RbO3 [P21/c] was studied in HSE06, on the structure from r2SCAN, of the electrons alone, at long wavelengths, where its birefringence equals 0.242 and its n equals 1.526.